Formula; Symmetry; Case; Method; Remark; Result
the gas-phase oxidative addition Mo(EtCp)2 + SiH4 → MoH(EtCp)2(SiH3); -; -; PW6B95-D3(BJ)//ωB97X-D3(BJ); "the same calculation in ωB97M-V missed its lab check on activation energies; part of the path wasn't followed, so the barrier may be higher"; transition-state enthalpy at 298 K (relative to the separated reactants, triplet path) 29.5 kJ/mol
hydroxylated m-HfO2(-111) with 2.3 μ1-OH and 2.3 bridging OH per nm²; -; ordered monolayer of the silanetriol C18H40O3Si (O-H* + R-Si(OH)3 → O-Si(OH)2R* + H2O, R = octadecyl); r2SCAN+rVV10 on rev-vdW-DF2 geometries; "not checked against measurements; the silanes aren't cross-linked; a small difference, which magnifies errors; at one density or more, protons moved, so the layer isn't quite the equation's product; at one density or more, includes a rearrangement of the surface"; reaction energy per added molecule (on going from 2.29 to 4.58 per nm², negative if favourable) -1.9 eV
Zn diffusion along the (10-12)[1-210] symmetric tilt grain boundary in hcp Ru; -; -; DFT (PBEsol); the same calculation in r2SCAN missed its lab check; "migration barrier of the pair of substitutional Zn and a vacancy on Ru sites (along [1-210]) 2.26 eV; migration barrier of the pair of substitutional Zn and a vacancy on Ru sites (along [10-1-1]) 2.64 eV"
gaseous Ge(OEt)3; -; name: triethoxogermanium; G0W0@ωB97X-D3(BJ)//ωB97X-D3(BJ); not checked against measurements; "binding energy of occupied level 1 (counted from the highest, with levels of like energy grouped) 8.4 eV; binding energy of occupied level 2 (counted from the highest, with levels of like energy grouped) 10.2 eV; binding energy of occupied level 3 (counted from the highest, with levels of like energy grouped) 10.5 eV; binding energy of occupied level 4 (counted from the highest, with levels of like energy grouped) 11.0 eV; binding energy of occupied level 5 (counted from the highest, with levels of like energy grouped) 11.3 eV; binding energy of occupied level 6 (counted from the highest, with levels of like energy grouped) 11.8 eV"
wurtzite AlN; P63mc; Ir on Al's site, net spin 1 μB at charge -3 and 0 μB at charge -4; HISS + one-dimensional multiphonon theory with HSE06 coupling; "an unsure charge correction; the repulsion is overstated; such values missed their lab check badly, and real capture can be far faster"; direct multiphonon capture cross-section at 300 K (electron capture at charge -3) 1.1e-21 cm²
amorphous Ta3N5; -; reaction Ta-N + HBr → Ta-Br + H-N of one molecule with one Ta-N bond, at one 2 Å bond picked for a low transition state, with the attacked Ta bonded to 5 N, and the leaving N to 3 Ta at angles of 113° and 137° to the bond, in the product; r2SCAN+rVV10; "a learned potential made the glass; other bonds change too; the molecule splits at another bond first; the attacked bond doesn't fully break"; "Bader charge of the attacked Ta 2.55 e; Bader charge of the leaving N -1.56 e; Bader charge of the molecule's Br -0.54 e; Bader charge of the transferred H 0.46 e"
3C-carborundum; F-43m; vanadium dopant on a silicon site, 3C polytype, charge -1, spin 1, about Td symmetry, nucleus: C with 4 Si at 1.87 to 1.89 Å, 4.78 Å from the atom with the most spin, mean of 12 alike; hybrid DFT (HSE06); -; "principal ¹³C hyperfine value (smallest in size) 0.60 MHz; principal ¹³C hyperfine value (middle in size) 0.66 MHz; principal ¹³C hyperfine value (largest in size) 1.10 MHz; core-polarization part of the isotropic ¹³C hyperfine coupling 0.04 MHz"
inward diffusion of O at the Al/Ir-terminated IrAl(110) surface; -; the most weakly bound atom of an adsorbed layer of 9.8 O atoms/nm² (5 per cell), with the others left on the surface, from its most stable site up to 2.15 Å deep to that 2.15 to 4.3 Å deep; rev-vdW-DF2; "not checked against measurements; the saddle leads to a state with a displaced host atom; not the effective barrier, as the route passes a lower minimum that would trap the atom"; energy of the saddle point relative to the starting site (without zero-point energy) 2.43 eV
fully H-covered Ge(111) surface (one terminal H per first-layer Ge); -; "band of the torsion of CH3 bonded to N (mixed with the skeletal bend at Hf bonded to Ge and three N; Hf-N stretch of N bonded to two C and Hf; 5 modes per cell) at the reacting site after the step Ge-H* + Hf(NMe2)4 → Ge-Hf(NMe2)3* + HNMe2, slab model with a cell area of 1.2 nm²"; r2SCAN+rVV10; the product may have lower forms; share of the named motion in the band 57 %
ordered In0.25Al0.75P; P-43m; boron dopant on a phosphorus site, alloy with an ordered atomic arrangement; hybrid DFT (HSE06); -; "distance from the B atom to its nearest neighbour, Al (charge +1) 2.33 Å; displacement of the B atom from the lattice site (charge +1) 0.05 Å; distance from the B atom to its nearest neighbour, Al (charge 0) 2.18 Å; displacement of the B atom from the lattice site (charge 0) 0.07 Å; distance from the B atom to its nearest neighbour, Al (charge -1) 2.12 Å; displacement of the B atom from the lattice site (charge -1) 0.10 Å"
oxygen-vacancy–hydrogen complex near the interface of an amorphous ZrO2 film on amorphous Al2O3; -; 1.9 Å from interface 1 on the amorphous Al2O3 side; TASK; "one site in one model; the passivant doesn't stay bonded at the defect; includes a wider rearrangement of the stack; the same calculation in HSE06 missed its lab check"; transition level above valence band of amorphous ZrO2 (+3/+1) 2.42 eV
β-Si3N4(0001) with 6.0 NH2 and 6.0 NH per nm²; -; "band of the Si-N stretch of NH2 bonded to Si (mixed with the motion of the slab's own bonds; 3 modes per cell) at the reacting site after the step N-H* + Hf(MeCp)2Me(OMe) → N-Hf(MeCp)2(OMe)* + CH4, 1.5 nm² cell"; r2SCAN+rVV10; "such values missed their lab check in r2SCAN+rVV10; the product may have lower forms"; "harmonic wavenumber of the band's lowest mode 836 cm-1; harmonic wavenumber of the band's highest mode 865 cm-1; harmonic wavenumber (as seen by a field normal to the surface) 865 cm-1; harmonic wavenumber (as seen by a field parallel to the surface) 855 cm-1"